Calculated properties

Task: estimate the r2SCAN meta-GGA result for AsCu8O28P7 [P1, #1].
Answer: weight fraction released as O2 in the first step 0.4 %

Q: What does r2SCAN meta-GGA give for AgO2Rb2 [Immm, #71]?
A: The weight fraction released as O2 in the first step is 2.6 %.

Task: estimate the r²SCAN+U result for FeNa4O5 [P4/n, #85].
Answer: weight fraction released as O2 in the first step 7.0 %

Q: What does r2SCAN meta-GGA give for Ba2CrNbO6 [R-3m, #166]?
A: The weight fraction released as O2 in the first step is 4.7 %.

Q: What does r2SCAN meta-GGA give for Ag3Ba2La2O8 [I4/mmm, #139]?
A: The weight fraction released as O2 in the first step is 1.6 %.